DFT results

| formula | space group | theory | remark | energy of mixing from TiHg and TiCu in the P4/mmm structure [meV/atom] |
|---|---|---|---|---|
| Ti4CuHg3 | I4/mmm | RPA@PBEsol | doubtful: it includes the strain energy of another functional's geometry | 33.20 |